Simulation summary

Q: What does rev-vdW-DF2 give for CH₃OH(ads) → CH₃(ads) + OH(ads) on Ir(111) at an acac precoverage of 1.9 nm⁻² (1.61 nm² cell, acac: acetylacetonate) (remark: not checked against measurements)?
A: The ΔE_rxn (species adsorbed separately) is -0.11 eV.